Crystal  System  Method  Ionisation energy [eV]
calcium diiodide (CaI$_2$)  2D slab  PBE+D3(BJ)  6.66
ordered Sn$_{0.5}$Ge$_{0.5}$Se$_2$  2D slab, in-plane ε$_{xx}$ = ε$_{yy}$ = -1.2%  PBE  5.69
cadmium(II) bromide (CdBr$_2$)  2D slab  PBEsol+D3(BJ)  7.08
WMoS$_2$Te$_2$  2D slab  LDA  5.34